{"compound": "SnTe(100) on top of AlInAs2(100) [zincblende (110)]", "method": "r2SCAN+rVV10", "interface separation energy [J/m2]": 0.543, "minimum atom–atom distance between film and substrate [angstrom]": 2.64, "interface dipole barrier [eV]": -0.487}
{"compound": "Li(100) on top of Be(10-11), lattice match 4", "method": "r2SCAN+rVV10", "interface separation energy [J/m2]": 1.64, "minimum atom–atom distance between film and substrate [angstrom]": 2.24, "Φ(film) − Φ(substrate) [eV]": -2.12}
{"compound": "ScAl3(110) on top of BaTe2(112)", "method": "r2SCAN+rVV10", "remark": "this method failed a lab check: work of separation", "interface separation energy [J/m2]": 1.37}
{"compound": "Sb2S3(100) on top of InSb(110)", "method": "r2SCAN+rVV10", "interface separation energy [J/m2]": 0.207, "minimum atom–atom distance between film and substrate [angstrom]": 2.52, "interface dipole barrier [eV]": 0.223}